First-principles data

ordered BeZn₀.₅Cd₀.₅Te₂ [Pm, monoclinic] by r2SCAN+D3(BJ)-ATM (remark: without LO-TO splitting) → highest phonon wavenumber at q = 0 (without LO–TO splitting) 480 cm^-1
Sc₃S₂ [R3̄m, rhombohedral] by HSE12 (remark: without LO-TO splitting) → highest phonon wavenumber at q = 0 (without LO–TO splitting) 342 cm^-1
BaCuZn₂ [R3m, rhombohedral] by PET-OMAD-S (machine-learned potential) (remark: without LO-TO splitting) → highest phonon wavenumber at q = 0 (without LO–TO splitting) 208 cm^-1
K3RbGe2As4 [Cm] by DFT-r2SCAN (remark: without LO-TO splitting) → highest phonon wavenumber at q = 0 (without LO–TO splitting) 271 cm^-1
Ti7NbC4 [R3m] by GFN1-xTB (tight binding) (remark: without LO-TO splitting) → highest phonon wavenumber at q = 0 (without LO–TO splitting) 619 cm^-1
InAu₂Bi [Pmmn, orthorhombic] by DFT-PBEsol (remark: without LO-TO splitting) → highest phonon wavenumber at q = 0 (without LO–TO splitting) 172 cm^-1
Ag₅Ge [C2/m, monoclinic] by PET-OMat-S (machine-learned potential) (remark: without LO-TO splitting) → highest phonon wavenumber at q = 0 (without LO–TO splitting) 155 cm^-1
YInF₄ [C2/c, monoclinic] by DFT-r2SCAN (remark: without LO-TO splitting) → highest phonon wavenumber at q = 0 (without LO–TO splitting) 528 cm^-1